DFT results

Within r2SCAN-D4//ωB97X-D3(BJ), ion-pair production in the gas phase (e + SnHBr → SnBr⁺ + H⁻ + e) (remark: not checked against measurements) is found to have a thermodynamic threshold energy at 0 K of 8.92 eV. the protolytic elimination of HCl from SiCl4 + (CH3)3CNH2 to form SiCl3NHC(CH3)3 in the gas phase was studied in transition-state theory with Eckart tunneling on r2SCAN-D4//ωB97X-D3(BJ) (remark: the same calculation in ωB97M-V missed its lab check on rates), where its log10(k∞/cm³ molecule⁻¹ s⁻¹) at 100 °C equals -22.3, its log10(k∞/cm³ molecule⁻¹ s⁻¹) at 200 °C equals -20.8, its log10(k∞/cm³ molecule⁻¹ s⁻¹) at 300 °C equals -19.8 and its log10(k∞/cm³ molecule⁻¹ s⁻¹) at 400 °C equals -19.1. An O atom (neighbours Ga at 1.86 Å (which has 4 O), Zn at 1.99 Å (4 O), In at 2.17 Å (4 O), Zn at 2.21 Å (5 O); 3.74 Å from the defect) at an O vacancy (charge 0; the missing O was bonded to 2 In and 2 Zn; nearest metals Zn at 1.7 Å, In at 1.8 Å, In at 2.5 Å, Zn at 2.6 Å and Zn at 3.5 Å) in amorphous In-Ga-Zn-O (In:Ga:Zn = 1:1:2) was studied in DFT-r2SCAN (remark: not checked against measurements; a learned potential made the glass; with the core hole its sign may differ), where its initial-state O 1s core-level binding energy shift relative to the O average in the defect-free film equals -0.24 eV and its O 1s binding energy shift in the initial-state approximation, relative to the same atom without the defect equals -0.41 eV. An O atom (bonded to 3 Zn at 1.88 to 1.91 Å; 0.8 Å into the ZnO from the interface) in a stack of non-crystalline Al2O3 on (11-20)-oriented ZnO was studied in PBEsol ΔSCF on HSE06 geometries (remark: atoms' shifts narrowly missed their lab check; one small model of the interface), where its O 1s binding energy shift relative to the average inside the ZnO layer equals -0.65 eV, its initial-state O 1s binding-energy shift with respect to the average line position in the ZnO interior equals -0.75 eV and its final-state screening component of the O 1s XPS shift from the mean line in the bulk-like region of the ZnO equals 0.10 eV. Within r2SCAN+rVV10, one Cl2 molecule in porous low-k organosilicate glass (SiCOH) with two methyl groups per three Si atoms (simulated as Si27C18O45H54) (energetically preferred site in one glass model, centered 2.5 Å from the nearest atom of the unperturbed network, closest approach Cl–H at 2.86 Å) (remark: not checked against measurements; the glass is a bond-switching model; for the intact gas, which may also react with the glass) is found to have an incorporation energy relative to the isolated gas species (negative if bound) of -0.49 eV and a zero-point energy (ZPE) contribution to the energy of solution of 0.02 eV. Within r2SCAN+rVV10, Be/O co-substituted wurtzite AlN (2.08% of cation sites Be, 2.08% of anion sites O) (fully relaxed Al47BeN47O supercell, one special quasi-random structure) is found to have a static dielectric constant perpendicular to c at fixed strain of 7.77 and a static dielectric tensor component ε33 at fixed strain of 9.12. Within DFT-HSE06, an O vacancy–H complex near the amorphous Al2O3/bixbyite In2O3(001) interface (1.9 angstroms inside the Al2O3 (amorphous) from interface 1) (remark: one site in one model; includes a wider rearrangement of the stack; a lower structure may be missing; the passivant doesn't stay bonded at the defect; binding against interstitial H probably comes from the glass's unlike sites, not an attraction; its depth differs with its charge; not checked against measurements) is found to have a binding energy (positive if bound) relative to interstitial H 4.9 Å into the amorphous Al2O3 (Fermi level at mid-gap of bixbyite In2O3) of 0.94 eV. InGaZnO4 (R3m) with [Al_In] = 4.9×10²⁰ cm⁻³ (4% of all In sites) (non-SOC calculation, crystal with distinct Ga and Zn layers, ordered array of charge-neutral dopants, undoped lattice constants from r2SCAN) was studied in TASK on r2SCAN geometries (remark: not checked against measurements), where its calculated band gap Eg of the undoped host equals 2.669 eV and its calculated energy gap between the highest occupied and lowest unoccupied bands of the doped cell on the k-point mesh equals 2.674 eV. The etch step HCl(g) → Cl (on 2 Zn) + H (on 1 O) (HCl splitting its H-Cl bond, starting over Ga and O) on bare amorphous InGaZnO4 (1.16 nm² cell) was studied in RPBE//r2SCAN+rVV10 (remark: not checked against measurements; one patch of a glass that a learned potential made), where its E_ads before reaction (negative = bound) equals -0.04 eV and its ΔE_rxn (separated reactants → product) equals -1.82 eV. Boron occupying the carbon site at a single Shockley fault with (4,2) stacking on the (0001) plane of CSi (#186) (6H polytype, Zhdanov notation read towards the Si face, charge state -1) was studied in PBEsol on r2SCAN geometries (remark: not checked against measurements), where its dopant segregation energy at the site closest to the fault plane, taken from the side of the polar fault with the lower dopant energy, negative values meaning segregation is favored equals -0.039 eV. Within RPBE on rescaled rev-vdW-DF2 geometries, one Sb dopant at a first-layer Ir lattice site of the Ir(100) slab (remark: the same calculation in rev-vdW-DF2 missed its lab check on pure metals; the real surface reconstructs, unlike this one) is found to have a Sb-on-Ir defect formation energy E_f (chemical potentials: gas-phase SbH3 − 3/2 H2 for Sb, elemental solid for Ir) of -2.49 eV and an E_seg (vs. equivalent site 3.8 Å deep, negative when this site is preferred) of -2.80 eV. An H atom (neighbours Ga at 1.65 Å (which has 4 O), In at 2.30 Å (6 O); nearest O at 2.25 and 2.37 Å) at interstitial H (charge -1; as H on metal; nearest metals Ga at 1.7 Å, Ga at 2.2 Å, In at 2.3 Å, In at 2.9 Å and Ga at 3.1 Å) in amorphous In-Ga oxide (In:Ga = 1:1) was studied in LAK on r2SCAN geometries (remark: such values missed their lab check, which had only other elements; a learned potential made the glass; usually not the lowest form at this charge; includes a lasting rearrangement of the glass), where its ²H quadrupolar coupling constant (C_Q) equals 0.059 MHz and its quadrupolar asymmetry parameter ηQ equals 0.30. The reaction Hf(NMe2)3* → Hf(NMe2)2* + NMe2* (further dissociation; following Hf(NMe2)4 → Hf(NMe2)3* + NMe2*; the grafted Hf is bonded to three Ge of the surface) on bare Ge(100)-p(2×2), buckled-dimer reconstruction (1.28 nm² simulation cell) was studied in HSE06-D3(BJ)//r2SCAN+rVV10 (remark: not checked against measurements), where its energy change of the reaction equals 2.13 eV and its best-site reaction energy to the product, among the sites sampled equals 1.33 eV. Within RPBE//rev-vdW-DF2, the reaction Al(EtCp)Cl2* → AlCl2* + (EtCp)* on Al/Ni-terminated NiAl(110) (remark: this method puts whole depositions too far uphill) is found to have a reaction energy with each species adsorbed separately of 0.22 eV. CH3 adsorbed on Si-terminated HfSi(210) (axes b < c < a) was studied in rev-vdW-DF2, where its change in zero-point energy upon adsorption equals 0.14 eV, its Bader charge on the adsorbate (net) equals -0.69 e, its work function change upon adsorption at one adsorbate per 1.07 nm² equals -0.39 eV and its highest unscaled harmonic adsorbate frequency ω_max equals 2968 1/cm. the intermediate in the aqueous oxidation of the Si-H bond of Si-H on the dimer of a nine-atom cage cut from Si(100) and capped with H (a cluster model of silicon) by H2O2 (3 further explicit waters, etchant at 1 mol/L, multistep oxidation; at this point: adduct) was studied in B3LYP-D4/C-PCM, where its Si–H distance to the leaving group equals 1.495 Å, its new Si–O bond length equals 1.955 Å and its angle between the newly bound group and the leaving group at the reaction center equals 87 °. Within r2SCAN + spin-orbit coupling, θ-NTa (#187) (remark: not checked against measurements) is found to have an areal ballistic conductance for transport normal to the (0001) plane of 0.00938 ×10¹⁵ S/m², an areal ballistic conductance for transport normal to the (10-10) plane of 0.0116 ×10¹⁵ S/m², an areal ballistic conductance for transport normal to the (11-20) plane of 0.0116 ×10¹⁵ S/m², an areal ballistic conductance for transport normal to the (10-11) plane of 0.0111 ×10¹⁵ S/m² and an orientation-averaged ballistic conductance per unit area of 0.0111 ×10¹⁵ S/m². Within r2SCAN+rVV10, the perovskite phase of SrSnO3 (film orientation (001), biaxial strain +2%, space group Pnma (No. 62), pseudocubic frame with a ≤ b) (remark: not checked against measurements) is found to have a unit-cell edge length a of 4.118 Å, a b lattice parameter of 4.118 Å, a cell parameter along the c axis of 3.978 Å, a V/Z of 67.47 Å³ and an average bond angle at anions shared by neighboring octahedra of 158.1 °. Bis(tert-butylimido)bis(dimethylamido)molybdenum adsorbed on a full inhibitor layer of bis(dimethylamino)dimethylsilane (bound by SiMe2(NMe2)2 → SiC4H12N* + C2H6N*; 1.1 per nm²) on clean TiN(100) surface (1.78 nm² supercell, gas pressure 10 Pa) was studied in transition-state theory on rev-vdW-DF2//r2SCAN+rVV10 (remark: not checked against measurements; with estimated vibrations), where its common logarithm of the fraction of sites occupied by the intact molecule at equilibrium at 250 °C, disregarding reactions equals -9.9. Within r2SCAN+rVV10, Hf0.5Zr0.5O2:Ti (6.25 cat%) in the monoclinic P21/c phase (polar-phase (001) in-plane lattice, ε∥ = -3%, this phase in its lowest-energy epitaxial orientation, single quasirandom Hf15Zr15Ti2O64 supercell) is found to have a monoclinic angle β of 97.6 °, a V per cation of 32.98 Å³ and a mean in-plane stress (tensile positive) of -14.1 GPa. Within DD-PBE0 on HSE06 geometries, Fe_Si in sinoite (N2OSi2) (charge 0, spin 2, about C1 symmetry, nucleus: Si with 1 O at 1.62 Å and 3 N at 1.72 to 1.73 Å, 3.14 Å from the atom with the most spin) (remark: the isotropic part lacks core polarization) is found to have a ²⁹Si isotropic hyperfine coupling constant of -4.50 MHz and a b(²⁹Si) (A∥ = a + 2b) of -0.72 MHz. Within rev-vdW-DF2, Cr single atom on pristine 1H-phase NbS2 monolayer, free-standing (at its final position after adsorption) is found to have a net Bader charge of Cr of 0.94 e, a site-projected moment of Cr (Hirshfeld scheme) of 2.69 μB, a total magnetisation of 2.5 μB, a nearest-neighbor Cr–S distance of 2.18 Å and a nearest-neighbor Cr–Nb distance of 2.92 Å. A vacancy of Hf next to a vacancy of O in HfSiO4 (I41/amd) (charge -2) was studied in DFT-r2SCAN, where its Bader atomic charge at a single O site (distance to defect centre: 5.1 Å) equals -1.61 e. Within PBEsol ΔSCF on HSE06 geometries, an In atom (bonded to 3 O at 2.08 to 2.16 Å and 1 N at 2.16 Å; bonded to the added N; 6.0 Å into the amorphous InGa3Zn2O8 from the interface) at an O vacancy with added N (charge -1; 6.2 Å into the amorphous InGa3Zn2O8 from the interface) in a stack of a-HfO2/a-InGa3Zn2O8 stack (remark: atoms' shifts narrowly missed their lab check; one small model of the interface; includes a wider rearrangement of the stack) is found to have a core-level shift (CLS) of In 3d from its mean binding energy inside the pristine (defect-free) amorphous InGa3Zn2O8 of -0.06 eV, an In 3d core-level shift in the initial-state approximation, relative to the average for atoms inside the amorphous InGa3Zn2O8 in the absence of the defect of 0.07 eV and a ΔBE(In 3d), final-state component, w.r.t. avg. BE inside defect-free a-InGa3Zn2O8 of -0.13 eV. Within rev-vdW-DF2, adsorbed MoOCl4 on tetragonal MoSi2(112) (Si termination, 19.4 Mo/nm² preadsorbed) (periodic surface cell of 1.24 square nanometres) (remark: this method missed its lab check on clean surfaces; the surface itself rearranges; the layer rearranges into a lower form than its reference; an adsorbed state may be short-lived; it may split as it lands) is found to have an adsorbate binding energy (negative = attractive) of -7.77 eV. The reaction Si-H + H2 → Si-H + H2 of one molecule with one Si-H bond in SiN:H (amorphous, H content 20 at.%, model Si44N62H26) (at one 1.47 Å bond picked as typical, with the attacked Si bonded to 1 H and 3 N, and the leaving H to 1 Si, in the product) was studied in r2SCAN+rVV10 (remark: the glass is a bond-switching model), where its distance of the molecule's attacking hydrogen atom from the attacked silicon atom equals 1.47 Å. Within r2SCAN+rVV10//rev-vdW-DF2, CH2NCH(ads) on CoAl(110) with Al/Co termination (remark: the same calculation in rev-vdW-DF2 missed its lab check; the slab's lower magnetic state isn't used) is found to have a formation energy w.r.t. CH4(g) + NH3(g) + H2(g) of 2.51 eV. AlHCl(ads) → AlCl(ads) + H(ads) on RhAl(110) with mixed Al/Rh termination was studied in rev-vdW-DF2 (remark: this method puts whole depositions too far uphill; a bond is so stretched that an adsorbate may be little more than its pieces), where its reaction energy with each species adsorbed separately equals -0.15 eV. single Bi atom on S-deficient freestanding monolayer 1H-TaS2, one S atom removed from the top surface (adatom arriving from the upper side, at its relaxed position, 47-atom periodic layer) was studied in rev-vdW-DF2, where its work function on the side with the atom equals 5.73 eV. Within PBE0-D3(BJ)//ωB97X-D3(BJ), the gas-phase dissociation TiCl3(NC4H8) → TiCl2(NC4H8) + Cl (ligand: pyrrolidino) (remark: not checked against measurements) is found to have a ΔE_diss(0 K) of 4.12 eV. zinc blende AlN with Yb on 16.7% of the cation sites (stress-free, one quasi-random Al40Yb8N48 cell) was studied in DFT-r2SCAN (remark: not checked against measurements), where its unit-cell edge length a equals 4.499 Å. Within rev-vdW-DF2 with HSE06 band edges, Mn_Hf in HfO2 (#29) (Δμi = 0 for all elements, relative to the elemental phases) (remark: not checked against measurements) is found to have a defect formation energy with EF halfway between the VBM and CBM of 6.13 eV and a defect charge state q (EF at midgap) of -1 e.